Calculated properties

RPBE//rev-vdW-DF2 predicts that Ir(CH2CHCH2)3* dissociation into Ir(CH2CHCH2)2* and CH2CHCH2* on Ir(211) with 7.7 preadsorbed CO per nm² (1.82 nm² cell) has a transition-state energy relative to that on the clean surface, both referenced to the gas phase of 4.90 eV.